Calculated properties

rev-vdW-DF2 run on bare Au(111) surface, ordered monolayer of the phosphonic acid C11H25O4P (R-PO(OH)2 → RPO3H* + ½ H2, R = 11-hydroxyundecyl) (remark: this kind of calculation missed its lab check; without the herringbone reconstruction) finished: surface coverage that minimizes the energy per molecule (out of 3.43, 3.92 and 4.58) = 4.58 molecules/nm²